Relaxed structures from a DFT study of O2 adsorbed on bare NiO(100)

They can include metastable forms and reference structures, such as a clean host or a free molecule. Learned potentials proposed many of the starting structures, and made any amorphous part.

A slab (Ni48O50, net moment 2 μB), relaxed in r2SCAN+rVV10 with the first 32 atoms held:
98
Lattice="11.7369 0 0 0 11.7369 0 0 0 21" pbc="T T F"
O 1.479 1.464 5
O 4.413 1.464 5
O 7.348 1.464 5
O 10.282 1.464 5
Ni 0.016 2.931 5.016
Ni 2.951 2.931 5.016
Ni 5.885 2.931 5.016
Ni 8.819 2.931 5.016
O 1.479 4.398 5
O 4.413 4.398 5
O 7.348 4.398 5
O 10.282 4.398 5
Ni 0.016 5.865 5.016
Ni 2.951 5.865 5.016
Ni 5.885 5.865 5.016
Ni 8.819 5.865 5.016
O 1.479 7.332 5
O 4.413 7.332 5
O 7.348 7.332 5
O 10.282 7.332 5
Ni 0.016 8.799 5.016
Ni 2.951 8.799 5.016
Ni 5.885 8.799 5.016
Ni 8.819 8.799 5.016
O 1.479 10.266 5
O 4.413 10.266 5
O 7.348 10.266 5
O 10.282 10.266 5
Ni 0.016 11.733 5.016
Ni 2.951 11.733 5.016
Ni 5.885 11.733 5.016
Ni 8.819 11.733 5.016
Ni 1.463 1.464 7.059
Ni 4.398 1.464 7.058
Ni 7.332 1.464 7.059
Ni 10.264 1.463 7.055
O 2.932 2.931 7.058
O 5.865 2.931 7.059
O 8.795 2.931 7.059
O 11.733 2.931 7.099
Ni 1.463 4.398 7.059
Ni 4.398 4.398 7.058
Ni 7.332 4.398 7.059
Ni 10.264 4.399 7.055
O 2.931 5.866 7.058
O 5.865 5.865 7.059
O 8.796 5.868 7.056
O 11.734 5.868 7.056
Ni 1.464 7.332 7.058
Ni 4.398 7.332 7.059
Ni 7.331 7.333 7.058
Ni 10.266 7.333 7.058
O 2.931 8.799 7.059
O 5.864 8.799 7.059
O 8.798 8.799 7.059
O 11.733 8.799 7.059
Ni 1.464 10.266 7.058
Ni 4.398 10.266 7.059
Ni 7.331 10.266 7.058
Ni 10.266 10.266 7.058
O 2.931 11.733 7.058
O 5.865 11.734 7.059
O 8.796 11.73 7.056
O 11.734 11.73 7.056
O 1.45 1.462 9.103
O 4.382 1.464 9.117
O 7.318 1.464 9.117
O 10.249 1.461 9.091
Ni 2.911 2.931 9.098
Ni 5.846 2.931 9.102
Ni 8.783 2.931 9.107
O 1.45 4.4 9.103
O 4.382 4.398 9.117
O 7.319 4.397 9.117
O 10.249 4.401 9.091
Ni 2.913 5.866 9.101
Ni 5.845 5.865 9.102
Ni 8.777 5.867 9.098
Ni 11.713 5.865 9.096
O 1.448 7.331 9.117
O 4.382 7.332 9.118
O 7.315 7.332 9.118
O 10.25 7.332 9.116
Ni 2.911 8.799 9.102
Ni 5.844 8.799 9.102
Ni 8.779 8.799 9.102
Ni 11.713 8.799 9.102
O 1.448 10.267 9.117
O 4.382 10.266 9.117
O 7.315 10.266 9.118
O 10.25 10.267 9.116
Ni 2.913 11.732 9.101
Ni 5.845 11.734 9.102
Ni 8.777 11.731 9.098
Ni 11.713 11.733 9.096
Ni 11.71 2.931 9.152
O 11.687 2.931 11.113
O 10.584 2.93 11.66

A slab (Ni48O50, net moment 2 μB), relaxed in r2SCAN+rVV10 with the first 32 atoms held:
98
Lattice="11.7369 0 0 0 11.7369 0 0 0 21" pbc="T T F"
O 1.479 1.464 5
O 4.413 1.464 5
O 7.348 1.464 5
O 10.282 1.464 5
Ni 0.016 2.931 5.016
Ni 2.951 2.931 5.016
Ni 5.885 2.931 5.016
Ni 8.819 2.931 5.016
O 1.479 4.398 5
O 4.413 4.398 5
O 7.348 4.398 5
O 10.282 4.398 5
Ni 0.016 5.865 5.016
Ni 2.951 5.865 5.016
Ni 5.885 5.865 5.016
Ni 8.819 5.865 5.016
O 1.479 7.332 5
O 4.413 7.332 5
O 7.348 7.332 5
O 10.282 7.332 5
Ni 0.016 8.799 5.016
Ni 2.951 8.799 5.016
Ni 5.885 8.799 5.016
Ni 8.819 8.799 5.016
O 1.479 10.266 5
O 4.413 10.266 5
O 7.348 10.266 5
O 10.282 10.266 5
Ni 0.016 11.733 5.016
Ni 2.951 11.733 5.016
Ni 5.885 11.733 5.016
Ni 8.819 11.733 5.016
Ni 4.396 10.266 7.038
Ni 7.332 10.266 7.04
O 2.923 0.001 7.051
O 5.864 0.008 7.082
O 8.807 0.001 7.051
Ni 1.463 1.467 7.056
Ni 4.4 1.462 7.065
Ni 7.331 1.462 7.065
Ni 10.268 1.467 7.057
O 2.932 2.931 7.061
O 5.866 2.93 7.061
O 8.797 2.93 7.061
O 11.733 2.934 7.06
Ni 1.466 4.398 7.06
Ni 4.399 4.398 7.06
Ni 7.331 4.398 7.061
Ni 10.264 4.398 7.06
O 2.932 5.865 7.061
O 5.866 5.866 7.061
O 8.797 5.866 7.061
O 11.733 5.862 7.059
Ni 1.463 7.329 7.057
Ni 4.4 7.334 7.065
Ni 7.331 7.334 7.065
Ni 10.268 7.329 7.057
O 2.923 8.794 7.051
O 5.864 8.787 7.082
O 8.807 8.794 7.051
O 11.734 8.797 7.059
Ni 1.462 10.266 7.055
Ni 10.269 10.266 7.055
O 11.734 11.735 7.058
O 4.374 10.266 9.033
O 7.347 10.266 9.04
Ni 11.715 -0.001 9.1
O 7.315 1.448 9.121
O 1.448 1.465 9.117
O 4.379 1.453 9.124
O 10.252 1.467 9.118
Ni 2.915 2.93 9.105
Ni 5.844 2.92 9.104
Ni 8.777 2.93 9.106
Ni 11.714 2.933 9.102
O 1.449 4.398 9.119
O 4.386 4.398 9.118
O 7.314 4.398 9.12
O 10.247 4.398 9.118
Ni 2.915 5.867 9.106
Ni 5.844 5.876 9.104
Ni 8.777 5.866 9.106
Ni 11.714 5.863 9.102
O 1.448 7.331 9.117
O 4.379 7.343 9.124
O 7.315 7.347 9.121
O 10.252 7.329 9.118
Ni 2.902 8.798 9.088
Ni 8.793 8.798 9.089
Ni 11.715 8.797 9.1
O 1.448 10.266 9.114
O 10.259 10.266 9.113
Ni 2.902 11.734 9.088
Ni 8.793 11.734 9.089
Ni 5.852 8.845 9.163
Ni 5.852 11.689 9.163
O 5.846 9.645 11.166
O 5.846 10.887 11.165

A slab (Ni48O50, net moment 2 μB), relaxed in r2SCAN+rVV10 with the first 32 atoms held:
98
Lattice="11.7369 0 0 0 11.7369 0 0 0 21" pbc="T T F"
O 1.479 1.464 5
O 4.413 1.464 5
O 7.348 1.464 5
O 10.282 1.464 5
Ni 0.016 2.931 5.016
Ni 2.951 2.931 5.016
Ni 5.885 2.931 5.016
Ni 8.819 2.931 5.016
O 1.479 4.398 5
O 4.413 4.398 5
O 7.348 4.398 5
O 10.282 4.398 5
Ni 0.016 5.865 5.016
Ni 2.951 5.865 5.016
Ni 5.885 5.865 5.016
Ni 8.819 5.865 5.016
O 1.479 7.332 5
O 4.413 7.332 5
O 7.348 7.332 5
O 10.282 7.332 5
Ni 0.016 8.799 5.016
Ni 2.951 8.799 5.016
Ni 5.885 8.799 5.016
Ni 8.819 8.799 5.016
O 1.479 10.266 5
O 4.413 10.266 5
O 7.348 10.266 5
O 10.282 10.266 5
Ni 0.016 11.733 5.016
Ni 2.951 11.733 5.016
Ni 5.885 11.733 5.016
Ni 8.819 11.733 5.016
Ni 1.463 1.464 7.057
Ni 4.397 1.463 7.059
Ni 7.332 1.464 7.058
Ni 10.265 1.464 7.057
O 2.933 2.933 7.056
O 5.865 2.931 7.059
O 8.797 2.933 7.058
O 11.733 2.934 7.056
Ni 1.464 4.398 7.058
Ni 4.399 4.399 7.058
Ni 7.332 4.398 7.059
Ni 10.266 4.398 7.058
O 2.931 5.865 7.059
O 5.865 5.865 7.059
O 8.799 5.865 7.059
O 11.733 5.865 7.059
Ni 1.464 7.332 7.058
Ni 4.399 7.332 7.058
Ni 7.332 7.332 7.059
Ni 10.266 7.332 7.058
O 2.933 8.797 7.056
O 5.865 8.799 7.059
O 8.797 8.797 7.058
O 11.734 8.797 7.056
Ni 1.463 10.267 7.058
Ni 4.397 10.267 7.059
Ni 7.332 10.266 7.058
Ni 10.265 10.266 7.057
O 2.932 11.733 7.06
O 5.864 11.733 7.059
O 8.796 11.733 7.056
O 11.728 11.734 7.098
O 1.452 1.466 9.094
O 4.382 1.464 9.118
O 7.318 1.463 9.117
O 10.25 1.464 9.102
Ni 2.914 2.934 9.097
Ni 5.846 2.931 9.102
Ni 8.778 2.932 9.101
Ni 11.714 2.931 9.096
O 1.448 4.397 9.116
O 4.383 4.398 9.117
O 7.317 4.398 9.118
O 10.251 4.397 9.117
Ni 2.912 5.865 9.102
Ni 5.846 5.865 9.102
Ni 8.78 5.865 9.102
Ni 11.714 5.865 9.102
O 1.448 7.333 9.116
O 4.383 7.332 9.117
O 7.317 7.332 9.118
O 10.251 7.333 9.117
Ni 2.914 8.796 9.097
Ni 5.846 8.8 9.102
Ni 8.778 8.798 9.101
Ni 11.714 8.799 9.097
O 1.452 10.262 9.095
O 4.382 10.266 9.117
O 7.318 10.267 9.117
O 10.25 10.264 9.101
Ni 2.913 11.733 9.108
Ni 5.846 11.733 9.102
Ni 8.783 11.733 9.098
Ni 11.727 11.733 9.15
O 0.019 11.725 11.109
O 1.132 11.73 11.638

A slab (Ni48O50, net moment 2 μB), relaxed in r2SCAN+rVV10 with the first 32 atoms held:
98
Lattice="11.7369 0 0 0 11.7369 0 0 0 21" pbc="T T F"
O 1.479 1.464 5
O 4.413 1.464 5
O 7.348 1.464 5
O 10.282 1.464 5
Ni 0.016 2.931 5.016
Ni 2.951 2.931 5.016
Ni 5.885 2.931 5.016
Ni 8.819 2.931 5.016
O 1.479 4.398 5
O 4.413 4.398 5
O 7.348 4.398 5
O 10.282 4.398 5
Ni 0.016 5.865 5.016
Ni 2.951 5.865 5.016
Ni 5.885 5.865 5.016
Ni 8.819 5.865 5.016
O 1.479 7.332 5
O 4.413 7.332 5
O 7.348 7.332 5
O 10.282 7.332 5
Ni 0.016 8.799 5.016
Ni 2.951 8.799 5.016
Ni 5.885 8.799 5.016
Ni 8.819 8.799 5.016
O 1.479 10.266 5
O 4.413 10.266 5
O 7.348 10.266 5
O 10.282 10.266 5
Ni 0.016 11.733 5.016
Ni 2.951 11.733 5.016
Ni 5.885 11.733 5.016
Ni 8.819 11.733 5.016
Ni 1.463 1.464 7.057
Ni 4.397 1.464 7.059
Ni 7.332 1.463 7.058
Ni 10.265 1.463 7.057
O 2.932 2.931 7.06
O 5.864 2.931 7.059
O 8.796 2.931 7.057
O 11.728 2.931 7.099
Ni 1.463 4.398 7.057
Ni 4.397 4.397 7.059
Ni 7.332 4.398 7.058
Ni 10.265 4.399 7.057
O 2.933 5.867 7.056
O 5.865 5.865 7.059
O 8.797 5.867 7.058
O 11.733 5.868 7.056
Ni 1.464 7.333 7.058
Ni 4.399 7.332 7.058
Ni 7.332 7.332 7.059
Ni 10.266 7.332 7.058
O 2.931 8.799 7.059
O 5.865 8.799 7.059
O 8.799 8.799 7.059
O 11.733 8.799 7.059
Ni 1.464 10.266 7.058
Ni 4.399 10.266 7.058
Ni 7.332 10.266 7.059
Ni 10.266 10.266 7.058
O 2.933 11.731 7.056
O 5.865 11.733 7.059
O 8.797 11.731 7.058
O 11.733 11.731 7.056
O 1.452 1.46 9.095
O 4.382 1.463 9.117
O 7.318 1.464 9.117
O 10.249 1.462 9.101
Ni 2.912 2.931 9.108
Ni 5.846 2.931 9.102
Ni 8.783 2.931 9.098
O 1.453 4.402 9.094
O 4.382 4.398 9.118
O 7.318 4.397 9.117
O 10.25 4.399 9.101
Ni 2.913 5.868 9.097
Ni 5.846 5.865 9.102
Ni 8.778 5.866 9.101
Ni 11.714 5.865 9.096
O 1.448 7.332 9.116
O 4.383 7.332 9.117
O 7.317 7.332 9.118
O 10.251 7.331 9.117
Ni 2.912 8.799 9.102
Ni 5.846 8.799 9.102
Ni 8.78 8.799 9.102
Ni 11.714 8.799 9.102
O 1.448 10.267 9.116
O 4.383 10.266 9.117
O 7.317 10.266 9.118
O 10.251 10.267 9.117
Ni 2.913 11.731 9.097
Ni 5.846 11.734 9.102
Ni 8.778 11.732 9.101
Ni 11.713 11.733 9.096
Ni 11.726 2.931 9.15
O 0.021 2.929 11.108
O 1.138 2.945 11.628

A slab (Ni48O50, net moment 2 μB), relaxed in r2SCAN+rVV10 with the first 32 atoms held:
98
Lattice="11.7369 0 0 0 11.7369 0 0 0 21" pbc="T T F"
O 1.479 1.464 5
O 4.413 1.464 5
O 7.348 1.464 5
O 10.282 1.464 5
Ni 0.016 2.931 5.016
Ni 2.951 2.931 5.016
Ni 5.885 2.931 5.016
Ni 8.819 2.931 5.016
O 1.479 4.398 5
O 4.413 4.398 5
O 7.348 4.398 5
O 10.282 4.398 5
Ni 0.016 5.865 5.016
Ni 2.951 5.865 5.016
Ni 5.885 5.865 5.016
Ni 8.819 5.865 5.016
O 1.479 7.332 5
O 4.413 7.332 5
O 7.348 7.332 5
O 10.282 7.332 5
Ni 0.016 8.799 5.016
Ni 2.951 8.799 5.016
Ni 5.885 8.799 5.016
Ni 8.819 8.799 5.016
O 1.479 10.266 5
O 4.413 10.266 5
O 7.348 10.266 5
O 10.282 10.266 5
Ni 0.016 11.733 5.016
Ni 2.951 11.733 5.016
Ni 5.885 11.733 5.016
Ni 8.819 11.733 5.016
O 5.872 5.86 7.048
O 11.723 5.855 7.048
Ni 1.466 7.332 7.04
Ni 4.387 7.332 7.048
O 5.872 8.805 7.048
O 11.723 8.809 7.048
Ni 1.465 1.464 7.06
Ni 4.398 1.464 7.059
Ni 7.33 1.464 7.059
Ni 10.27 1.464 7.059
O 0.001 2.932 7.059
O 2.931 2.93 7.061
O 5.862 2.931 7.06
O 8.799 2.929 7.06
Ni 1.471 4.407 7.064
Ni 4.389 4.405 7.068
Ni 7.332 4.394 7.056
Ni 10.267 4.394 7.057
O 2.931 5.861 7.076
O 8.799 5.863 7.058
Ni 7.331 7.332 7.055
Ni 10.266 7.332 7.054
O 2.931 8.803 7.076
O 8.799 8.801 7.058
Ni 1.471 10.258 7.064
Ni 4.389 10.259 7.068
Ni 7.332 10.27 7.056
Ni 10.267 10.27 7.057
O 0.001 11.732 7.059
O 2.931 11.734 7.061
O 5.862 11.733 7.06
O 8.799 11.735 7.06
O 1.382 7.332 9.027
O 4.454 7.332 9.018
O 1.442 1.464 9.12
O 4.386 1.464 9.118
O 7.316 1.464 9.117
O 10.263 1.464 9.113
Ni 2.915 2.94 9.101
Ni 5.844 2.932 9.105
Ni 8.781 2.931 9.101
Ni 11.72 2.934 9.106
O 1.452 4.397 9.11
O 4.394 4.403 9.12
O 7.315 4.399 9.115
O 10.259 4.39 9.115
Ni 5.85 5.861 9.091
Ni 8.78 5.866 9.099
Ni 11.714 5.868 9.088
O 7.314 7.332 9.111
O 10.246 7.332 9.109
Ni 5.85 8.803 9.09
Ni 8.78 8.798 9.099
Ni 11.714 8.797 9.088
O 1.452 10.267 9.11
O 4.394 10.261 9.12
O 7.315 10.265 9.115
O 10.259 10.274 9.115
Ni 2.915 11.724 9.101
Ni 5.844 11.732 9.105
Ni 8.781 11.734 9.101
Ni 11.72 11.73 9.105
Ni 2.908 5.909 9.234
Ni 2.908 8.756 9.235
O 2.929 6.69 11.142
O 2.929 7.975 11.142
